{"compound": "orthorhombic TiGe3O8", "space_group": "#65", "method": "r2SCAN", "B_0 [GPa]": 246}